Within RPBE, SH on clean Cu(111) (coverage 1.14 per nm², intact) is found to have a shortest S_ads–Cu_surf bond distance of 2.32 angstrom.